First-principles data

Q: What does r²SCAN give for rhombohedral Mg₂ScNbO₆ [No. 146]?
A: The ρ_calc is 4.28 g cm⁻³, the signed distance to the hull of all other phases (positive above) is 21 meV/atom and the cohesive energy Ec is 6.29 eV atom⁻¹.